Q: What does rev-vdW-DF2 give for Ni(Me-amd)2 adsorbed on Al-terminated Ni2Al3(10-11) (Me-amd: N,N'-dimethylacetamidinate) (remark: some starts fell apart, so it may be short-lived)?
A: The smallest bond length between Ni of the adsorbate and Al of the surface is 2.31 Å, the smallest bond length between N of the adsorbate and Al of the surface is 2.01 Å, the maximum C-N bond length within the adsorbate is 1.49 Å, the C–C bond length in the adsorbate is 1.51 Å and the maximum Ni-N bond length within the adsorbate is 2.18 Å.